Calculated properties

the gas-phase reaction cyclo[CH2CH2CH2CH2CHCH] → cyclo[CH2CH2CHCH2CHCH] + H | a collision-limit estimate on PBE0-D3(BJ) with Lindemann falloff (remark: not checked against measurements) | log10 of an upper bound on the rate constant in s⁻¹ at 300 °C, in 100 Pa of N2: -18.3